Computed values

Within GGA-PBEsol, bixbyite In2O3 (remark: doubtful: it includes the strain energy of another functional's geometry) is found to have an energy of formation of -1.68 eV per atom. Experimentally, it has a formation enthalpy of -221.3 kcal/mol, or -1.919 eV/atom (298 K).